TeSe5 [C2], C2 order with 17% unlike pairs by PBE+D3(BJ) => total energy with respect to the C2 configuration with 33% unlike-atom pairs 2.848 meV atom⁻¹